Computed values

PBEsol+U gives Mg1 O3 Ti1 [P4mm] an electron effective mass of 0.49 m_e.

DFT (PBEsol) predicts that SnSi4C5 [Imm2] has an electron effective mass of 0.29 m_e.

DFT (PBEsol) gives Ga4Al4P3As5 [Pm] (+1.6% uniaxial strain along [010], other dimensions held) an electron effective mass of 0.14 m_e.

GFN1-xTB (tight binding) predicts that B7 P8 Sc1 [P-6m2] (remark: doubtful: the gap is so narrow that the bands may be inverted) has an electron effective mass of 0.43 m_e.

DFT (r2SCAN) predicts that B2 Ga1 P3 [P3m1] (remark: doubtful: the gap is so narrow that the bands may be inverted) has an electron effective mass of 0.34 m_e.

GFN1-xTB (tight binding) gives Si9 Sn1 [I-4m2] an electron effective mass of 0.45 m_e.

PBEsol+D3(BJ) gives Se [P3121] (+3% biaxial strain in the (0001) plane, other dimensions held) (remark: doubtful: the gap is so narrow that the bands may be inverted) an electron effective mass of 0.07 m_e.

DFT (LDA) predicts that In2 N4 Sc1 Y1 [C2] has an electron effective mass of 0.12 m_e.

DFT (PBEsol) predicts that a free-standing 2D crystal of Cd1 Se2 Sn1 has an electron effective mass of 0.31 m_e.

SCAN gives Ge3 Si2 Sn1 [I-4m2] (remark: doubtful) an electron effective mass of 0.06 m_e.

DFT (LDA) gives In3AlN4 [Pm] (-1% uniaxial strain along [100]) an electron effective mass of 0.08 m_e.

LAK gives O6 Sn2 Ti1 Zr1 [P4mm] (remark: doubtful) an electron effective mass of 1.31 m_e.

DFT (PBE) gives O4 Sc1 Ta1 [P2_1] an electron effective mass of 2.38 m_e.

DFT (PBE) gives Cd1 S2 Zn1 [P3m1] (+1.5% biaxial strain in the (0001) plane) an electron effective mass of 0.14 m_e.

MS2 gives Ge1 Hg1 Li2 O4 [C222_1] an electron effective mass of 0.39 m_e.

DFT (PBEsol) predicts that Sc2InAl2N5 [C2/m] has an electron effective mass of 0.45 m_e.